Simulation summary

Task: estimate the PET-MAD-S 1.6 (machine-learned potential) result for MoGeSi (space group I4mm) (-1% (001) biaxial strain).
Answer: V/N 14 Å3/atom

When HgGa2S4 (defect chalcopyrite, I-4) at ambient pressure is measured, the density is 5 g/cm³. When HgGa2S4 (tetragonal, I-4) at ambient pressure is measured, a = 5.507, c = 10.23 Å.
Q: What does DFT-PBEsol give for HgGa2S4 (space group I-4) (at a pressure of 2 GPa)?
A: The lattice parameter along the a axis is 5.437 Å, the c is 10.19 Å, the volumetric mass density is 5.164 g cm⁻³, the nearest-neighbor distance averaged over all atoms is 2.325 Å and the avg. NN distance at the Ga site (4 neighbors) is 2.296 Å.

Q: What does DFT (r2SCAN) give for a 2D form of Ge2MoCrTe6?
A: The ionization potential (IP) is 5.3 eV.

Q: What does DFT (LDA) give for a sheet of HfTi3Se6S2 (remark: doubtful)?
A: The work function Φ is 5.6 eV.